First-principles data

Crystal	Case	Theory	d<sub>min</sub>(H_molecule–C_inhibitor) [angstrom]	Height of the precursor Hf atom above the topmost heavy atom of the undisturbed layer [angstrom]	Q<sub>Bader</sub>(adsorbate) [e]
bare Cu(100) surface	tetrakis(dimethylamido)hafnium adsorbed on a full inhibitor layer of aniline (bound by aniline → C6H6N* + ½ H2; 3.9 per nm²), 1.01 nm² periodic slab model	r2SCAN+rVV10	2.69	2.8	0.00